Task: estimate the Boltzmann equation in the hybrid HSE06+D3 result for BiN9 (P-1, No. 2).
Answer: average phonon linewidth as a percentage of frequency at 300 K from a BTE calculation at the HSE06 level 27.70 %

Task: estimate the strained cells' levels (r2SCAN, without spin-orbit coupling) result for MgCu2SiS4 (Pmn2_1, No. 31).
Answer: conduction-band deformation potential 5.5 eV

Q: What does Boltzmann equation in the hybrid HSE06 give for Nb2Mn4O9 (P-3c1, No. 165)?
A: The coherence (tunnelling) conductivity normalised to total κ_L at 300 K (HSE06 + BTE) is 19.12 % and the average phonon linewidth as a percentage of frequency at 300 K from a BTE calculation at the HSE06 level is 3.80 %.

Q: What does r2SCAN meta-GGA give for Ru2ScB3 (Cmcm, No. 63)?
A: The ρ is 7.35 g/cm³, the E_compound − E_competing phases is 13 meV/atom, the atomization energy per atom is 6.54 eV atom⁻¹ and the DOS at E_F is 0.25 per eV per atom.

Q: What does r2SCAN meta-GGA give for Ni2Pt7 (P-31m)?
A: The net magnetic moment μ is 0.00 μ_B/atom.

Task: estimate the r2SCAN meta-GGA result for Sc4Se3S (Pm-3m, No. 221).
Answer: ρ 4.72 g/cm³, E_compound − E_competing phases 67 meV/atom, atomization energy per atom 5.18 eV atom⁻¹ and DOS at E_F 0.58 per eV per atom

Task: estimate the r2SCAN meta-GGA result for ZnHf (Pm-3m, No. 221).
Answer: shear modulus μ 55 GPa and E 144 GPa

Task: estimate the r2SCAN meta-GGA result for Co8TaZr3 (R3m, No. 160).
Answer: largest local moment 1.44 μ_B, saturation magnetic polarisation J_s 0.65 T, abs(P(E_F)) 39 % and FM stabilisation energy against the most favourable competing order 28 meV per magnetic atom

Q: What does strained cells' stresses (r2SCAN+rVV10) give for chalcopyrite SnZnP2?
A: The P-wave modulus (AMSET input) is 134 GPa.

Task: estimate the r2SCAN+rVV10 result for MnSr2As2 (Ibam, No. 72).
Answer: shear modulus μ 27 GPa and E 69 GPa

Q: What does r2SCAN meta-GGA give for cubic Gd2O3?
A: The formation energy from the elements is -3.72 eV atom⁻¹.
As measured, it has a formation enthalpy of -1819.6 kJ/mol (298.15 K).

Task: estimate the r2SCAN meta-GGA result for Nd2C2S (C2/c, No. 15) (remark: without scattering by electrons; metallic, and in good metals electrons carry most of the heat; the lattice part leaves out scattering by electrons, so may be too high).
Answer: r2SCAN phonon thermal conductivity in the a direction at 300 K from Boltzmann transport theory 4.18 W m⁻¹ K⁻¹, BTE-calculated b-direction phonon thermal conductivity κ_ph at 300 K in r2SCAN 5.53 W m⁻¹ K⁻¹, κ_L,c(300 K) from DFT (r2SCAN) + phonon BTE 4.66 W m⁻¹ K⁻¹, average LTC at 300 K excluding isotope scattering, from r2SCAN Boltzmann transport calculations 5.05 W m⁻¹ K⁻¹ and LTC in the direction of easiest heat flow at 300 K from the phonon Boltzmann equation at the r2SCAN level 5.53 W m⁻¹ K⁻¹

Task: estimate the r2SCAN meta-GGA result for the (010) face of Zn11Mn3 (Immm, No. 71).
Answer: E_surf 1.06 J m⁻²

Task: estimate the r2SCAN meta-GGA result for Pt2B (P6_3/mmc, No. 194).
Answer: formation energy from the elements -0.19 eV atom⁻¹

Q: What does BSE on r2SCAN give for Ga3YSrO7 (Cmm2, No. 35)?
A: The O K-edge linear dichroism is 2.25 Mb and the BSE depth of the lowest-energy O K-edge XAS peak below the CBM is 1.1 eV.

Q: What does HSE06 hybrid DFT give for CdAs2 (I4_122, No. 98) (temperature: 300)?
A: The phonon thermal conductivity in the direction of highest conductivity at 300 K from HSE06 Boltzmann transport calculations is 4.96 W m⁻¹ K⁻¹, the mean phonon thermal conductivity κ_ph at 300 K for isotopically pure material (Boltzmann transport, HSE06) is 3.49 W m⁻¹ K⁻¹, the relative contribution of four-phonon processes to the scattering of heat-carrying modes at 300 K, from the Boltzmann transport equation with HSE06 is 9.6 %, the phonon mean-free-path at a normalised accumulated thermal conductivity of 0.5 at 300 K (Peierls–Boltzmann equation, HSE06) is 60.1 nm, the HSE06 lattice thermal conductivity in the a direction at 300 K from the phonon BTE is 2.71 W m⁻¹ K⁻¹ and the bb component of the lattice thermal conductivity tensor at 300 K (BTE with HSE06 force constants) is 2.71 W m⁻¹ K⁻¹.